Calculated properties

DFT-r2SCAN gives tetragonal Al₂GaIn₃As₆ [P-4m2] a lowest zone-center optical phonon frequency (negative if imaginary) of 45.70 cm-1, an average lattice thermal conductivity at 300 K of 19.64 W/m-K, a phonon thermal conductivity perpendicular to the c-axis at 300 K of 22.46 W/m-K, a lattice thermal conductivity in the c direction at 300 K of 14.00 W/m-K and an average κL at 300 K (isotopically pure) of 19.70 W/m-K.

MACE-MPA-0 (machine-learned potential) predicts that hexagonal Sn₂Al₃RuTi₃ [P-62m] has a lowest zone-center optical phonon frequency (negative if imaginary) of 102.2 cm-1.

DFT-PBEsol predicts that orthorhombic AlInSc₃N₅ [Imm2] has a lowest zone-center optical phonon frequency (negative if imaginary) of -77.60 cm-1.

EAM (force field) gives trigonal Al₉CuTi₂ [P-3m1] a lowest zone-center optical phonon frequency (negative if imaginary) of 87.39 cm-1.

PET-MAD-S 1.6 (machine-learned potential) gives Mg3Cu2In [P4/mmm] a lowest zone-center optical phonon frequency (negative if imaginary) of 67.27 cm-1.

r2SCAN+rVV10 predicts that Mg2HgI6 [C2/m] has a lowest zone-center optical phonon frequency (negative if imaginary) of 27.33 cm-1.

DFT-r2SCAN predicts that rhombohedral GaSrB₂O₆ [R-3] (+0.5% biaxial strain in the (0001) plane) has a lowest zone-center optical phonon frequency (negative if imaginary) of 126.0 cm-1.

DFT-PBEsol gives rhombohedral ZnRb₄P₂ [R-3m] a lowest zone-center optical phonon frequency (negative if imaginary) of 39.38 cm-1.